Calculated properties

MS2 gives LiSnF3 (R3m) (remark: doubtful: it includes the strain energy of another functional's geometry) a formation energy of -2.4 eV per atom.
HSE06 hybrid DFT gives AgAsO2 (P21/m) a formation energy of -0.7 eV per atom.
DFT (PBEsol) predicts that Nb4InC2S (P-6m2) has a formation energy of -0.7 eV per atom.
DFT (PBEsol) predicts that LiNbO3-type MgSiO3 has a formation energy of -2.7 eV per atom. Experiment gives MgSiO3 (phase not stated) a formation enthalpy of -370.2 kcal/mol (298 K).
MACE-MPA-0 (machine-learned potential) predicts that CuAgAl10 (C2/m) has a formation energy of 0.0 eV per atom.
DFT (PBEsol) gives TaCuAl (P4/nmm) a formation energy of 0.0 eV per atom.
MACE-MPA-0 (machine-learned potential) gives Ru2Si3 (I4/mmm) a formation energy of -0.5 eV per atom.
r2SCAN+rVV10 predicts that TiFe4Au (F-43m) (remark: doubtful) has a formation energy of -0.1 eV per atom.
RPA@r2SCAN gives ordered Mg0.5Zn0.5KHF2 (I4/mmm) a formation energy of -2.2 eV per atom.
r2SCAN meta-GGA predicts that Pt4AgTi5 (Pmmm) has a formation energy of -0.7 eV per atom.
optPBE-vdW predicts that LaCoAl4Ge2 (R-3m) has a formation energy of -0.5 eV per atom.
MS0 gives Ti4IrCu (P4/mmm) a formation energy of -0.4 eV per atom.